Simulation summary

DFT (PBEsol) predicts that a neutral Ni vacancy (V_{Ni}) in Ni4CoHf in F-43m, No. 216 (24 atoms per supercell) has an avg. 1NN radial relaxation around the defect (+ outward, − inward) of -0.072 Å and a largest displacement magnitude among host-lattice atoms of 0.087 Å.
hybrid DFT (HSE06) predicts that neutral interstitial F (F_{i}) in BeH2 (beryllium hydride) in I-42d, No. 122 (48-atom simulation cell, with respect to the elemental phases) (remark: doubtful: it includes the strain energy of another functional's geometry) has an E_f of -1.8 eV.
hybrid DFT (HSE06) predicts that Sn8IrCa2 in P4/mmm, No. 123 has a DOS within ~0.4 eV of EF of 0.319 states/eV per atom.
PBEsol+DMFT gives Rh6MnW in P4/mmm, No. 123 a largest screened d-shell local moment in the paramagnetic phase of 3.753 μ_B and a maximum equal-time d-shell moment of 3.896 μ_B.
DFT (r2SCAN) predicts that a Zn substitutional on Ge (Zn_{Ge}) (4-fold site) in Cu4AgLa2Ge3 in P-4m2, No. 115 (1 of 12 replaced) has a ΔE_sub of 0.5 eV.
DFT (LDA) predicts that neutral antisite Pt on the Au sublattice (Pt_{Au}) in AgAuPt2Sc4 in R-3m, No. 166 (32-atom simulation cell, with respect to the elemental phases) (remark: doubtful: it includes the strain energy of another functional's geometry) has an E_f of -0.7 eV.
DFT (r2SCAN) predicts that CuPt3Ca3 in Cmcm, No. 63 has a lattice parameter a of 4.235 Å, a lattice constant b of 10.22 Å and a unit-cell parameter c of 13.78 Å.
DFT (PBEsol) gives the (11-20) facet of LuTeH in P-6m2, No. 187 (thickness t = 7.7 Å) an IP of 4.8 eV.
DFT (r2SCAN) predicts that Rh5Al in Cmmm has a V/N of 14 Å³/atom.
DFT (PBEsol) gives the (010) facet of Y6GeTe3Se2 in C2/m, No. 12 (thickness t = 18.6 Å) a surface energy σ of 0.9 J/m2.
DFT (PBEsol) gives W2Ru2Cu3Ni in Fmmm a formation energy from the elements of 0.2 eV/atom.
PET-MAD-S 1.6 (machine-learned potential) predicts that Sc5Y2N7 in C2/m, No. 12 has a formation energy from the elements of -2.1 eV/atom.